DFT results

We ran CCSD(T)//ωB97X-D3(BJ) on the gas-phase dissociative electron attachment e⁻ + SnH3(iPr) → SnH3 + iPr⁻ (remark: not checked against measurements) and found that its 0 K thermochemical threshold energy is 2.87 eV.
When the gas-phase dissociative electron attachment e⁻ + MoOCl(OMe) → MoOCl⁻ + OCH3 is calculated with CCSD(T)//ωB97X-D3(BJ) (remark: not checked against measurements; some of this molecule's thresholds have a large triples correction; a ground state's spin is unsure), the 0 K thermochemical threshold energy is 2.63 eV.
We ran ωB97M-V//ωB97X-D3(BJ) on formation of a rearranged CH2ClCH2⁺ ion via e⁻ + C2H5Cl → CH2ClCH2⁺ + H + 2e⁻ in the gas phase (parent molecule: chloroethane) and found that its 0 K thermochemical threshold energy is 11.85 eV.
When the gas-phase ion-pair dissociation e⁻ + SiF3Br → SiF2Br⁺ + F⁻ + e⁻ is calculated with B2GP-PLYP-D3(BJ)//ωB97X-D3(BJ) (remark: not checked against measurements), the 0 K thermochemical threshold energy is 11.77 eV.
We ran PBE0-D3(BJ)//ωB97X-D3(BJ) on the Cl-loss channel forming MoFCl4⁻ in DEA to gaseous MoFCl5 (remark: not checked against measurements) and found that its 0 K thermochemical threshold energy is -2.62 eV.
We ran ωB97M-V//ωB97X-D3(BJ) on the gas-phase dissociative electron attachment e⁻ + InMe(PH3) → In(PH3)⁻ + CH3 (remark: not checked against measurements) and found that its 0 K thermochemical threshold energy is 2.05 eV.
We ran PBE0-D3(BJ)//ωB97X-D3(BJ) on the electron-impact fragmentation of Zn(GeH3)Cl gas into the anion ZnCl⁻ and the cation GeH3⁺ (remark: not checked against measurements) and found that its 0 K thermochemical threshold energy is 8.87 eV.
When the gas-phase dissociative ionization e⁻ + Ge(OH)(Me-amd) → Ge(OH) + Me-amd⁺ (rearranged) + 2 e⁻ (Me-amd: N,N'-dimethylacetamidinato) is calculated with PBE0-D3(BJ)//ωB97X-D3(BJ) (remark: not checked against measurements), the 0 K thermochemical threshold energy is 11.80 eV.
We ran PBE0-D3(BJ)//ωB97X-D3(BJ) on the gas-phase dissociative electron attachment e⁻ + ZrMeCl2 → ZrCl2⁻ + CH3 (remark: not checked against measurements) and found that its 0 K thermochemical threshold energy is 1.82 eV.
We ran r2SCAN-D4//ωB97X-D3(BJ) on the gas-phase dissociative ionization e⁻ + Te(SiMe3)Cl → Te(SiMe3)⁺ + Cl + 2 e⁻ (remark: not checked against measurements) and found that its 0 K thermochemical threshold energy is 10.48 eV.
We ran B2GP-PLYP-D3(BJ)//ωB97X-D3(BJ) on the gas-phase dissociative ionization e⁻ + SiH3(dmp) → SiH2(dmp) + H⁺ + 2 e⁻ (dmp: 3-dimethylaminopropyl) (remark: not checked against measurements) and found that its 0 K thermochemical threshold energy is 17.33 eV.
We ran B2GP-PLYP-D3(BJ)//ωB97X-D3(BJ) on electron-impact polar dissociation of Mo(CO) gas to Mo⁻ + CO⁺ (remark: not checked against measurements) and found that its 0 K thermochemical threshold energy is 13.89 eV.
We ran PBE0-D3(BJ)//ωB97X-D3(BJ) on the gas-phase dissociative ionization e⁻ + CuCp(N2) → Cu(N2)⁺ + Cp + 2 e⁻ (remark: not checked against measurements) and found that its 0 K thermochemical threshold energy is 10.19 eV.
When the gas-phase dissociative electron attachment e⁻ + WCl5(OEt) → WCl5 + OEt⁻ is calculated with B2GP-PLYP-D3(BJ)//ωB97X-D3(BJ) (remark: not checked against measurements), the 0 K thermochemical threshold energy is 1.52 eV.
We ran r2SCAN-D4//ωB97X-D3(BJ) on the electron-impact fragmentation of CoF2(NH2) gas into the anion CoF2⁻ and the cation NH2⁺ (remark: not checked against measurements) and found that its 0 K thermochemical threshold energy is 11.13 eV.
When the gas-phase dissociative ionization e⁻ + Mo(O2CH) → Mo⁺ + O2CH + 2 e⁻ is calculated with r2SCAN-D4//ωB97X-D3(BJ) (remark: not checked against measurements), the 0 K thermochemical threshold energy is 10.88 eV.